Computed values

Compound & Symmetry & Functional & Calculated band gap [eV] \\
\hline
NaTlTe & P4/nmm & HSE06 & 1.72 \\
orthorhombic Si$_2$(CN$_2$)N$_2$ & Aea2, no. 41 & HSE06 & 5.79 \\